Simulation summary

wurtzite ZnO in P63mc, Ag on Zn's site next to Li on Zn's site, charge -1, spin 1/2, about Cs symmetry, nucleus: Ag with 4 O at 2.02 to 2.31 Å, part of the defect and with the most spin by HSE06 (remark: transition-metal guests' couplings missed their lab check; the orbital term is left out, and may be large) -> isotropic ¹⁰⁷Ag hf constant -13.7 MHz, anisotropic ¹⁰⁷Ag hyperfine constant b (A∥ = a + 2b) -29.5 MHz